Simulation summary

Calculations on V_O close to the interface in SiO2/Si(001) model 2 (2.5 Å into the amorphous SiO2 from interface 1, at a site bonded to 2 Si) with hybrid DFT (HSE06) (remark: one site in one model; one charge is only metastable; this method missed its lab check) yield a transition level above valence band of Si (+2/+1) of -0.43 eV, a transition level below conduction band of Si (+2/+1) of 1.55 eV, a transition level above valence band of amorphous SiO2 (+2/+1) of 3.34 eV, a transition level below conduction band of amorphous SiO2 (+2/+1) of 4.14 eV, a transition level above valence band of Si (+2/0) of -1.25 eV and a transition level below conduction band of Si (+2/0) of 2.38 eV.